Q: What does r2SCAN meta-GGA give for NiTi4S8 (C2/m)?
A: The mean Bader charge (Ni) is 0.74 e, the mean Bader charge (Ti) is 1.79 e and the mean Bader charge (S) is -0.99 e.